{"formula": "Co2CuAl4", "sg": "C2/m", "xc": "DFT (r2SCAN)", "mean distance from the Co site to its 11 nearest neighbours [Å]": 2.522}